First-principles data

| compound | symmetry | system | functional | distance from the P atom to its nearest neighbour, Hf (charge -3) [Å] | displacement of the P atom from the lattice site (charge -3) [Å] |
|---|---|---|---|---|---|
| monoclinic HfO2 | P21/c | P on O's site, on the 4e site with 3 Hf + 1 O neighbours at a mean 2.19 Å | r2SCAN | 2.37 | 1.26 |